First-principles data

a-InGaZnO$_4$, H atom (of a hydroxyl; nearest O at 0.989 and 1.70 Å; its O has Zn at 1.99 Å (which has 5 O), Ga at 2.01 Å (5 O), Zn at 2.25 Å (4 O)) at interstitial H (charge +1; as a hydroxyl; nearest metals Ga at 2.5 Å, Zn at 2.5 Å, Zn at 2.7 Å, Ga at 2.7 Å and Ga at 2.8 Å) / LAK on r²SCAN geometries (remark: such values missed their lab check, which had only other elements; a learned potential made the glass; includes a lasting rearrangement of the glass) / NQCC C_Q for ²H: 0.214 MHz / η (EFG): 0.04